Calculated properties

amorphous Ga-Zn oxide (Ga:Zn = 1:1), O atom (neighbours Ga at 1.87 Å (which has 4 O), Ga at 1.89 Å (3 O), Ga at 1.93 Å (4 O); 2.81 Å from the defect) at an O vacancy (charge +1; the missing O was bonded to 2 Ga and 1 Zn; nearest metals Ga at 1.8 Å, Zn at 2.1 Å, Ga at 2.6 Å, Zn at 3.2 Å and Ga at 3.5 Å) by LAK on r2SCAN geometries (remark: a learned potential made the glass; this form is never the stable one in HSE06) => s-projected atomic spin population (PAW sphere) 0.007 electrons, p-orbital spin population in the atom's PAW sphere 0.045 electrons
amorphous InGaZnO4, Ga atom (neighbours O at 1.84, 1.84 and 1.87 Å; nearest metal Zn at 2.85 Å; 1.67 Å from the defect) with the most spin in its sphere at an O vacancy (charge +1; the missing O was bonded to 1 In, 1 Ga and 1 Zn; nearest metals Ga at 1.7 Å, Zn at 2.1 Å, In at 2.2 Å, Zn at 2.8 Å and Zn at 3.0 Å) by LAK on r2SCAN geometries (remark: a learned potential made the glass; this form is never the stable one in HSE06) => s-projected atomic spin population (PAW sphere) 0.087 electrons, p-orbital spin population in the atom's PAW sphere 0.104 electrons, d-projected spin population within the atomic PAW sphere 0.006 electrons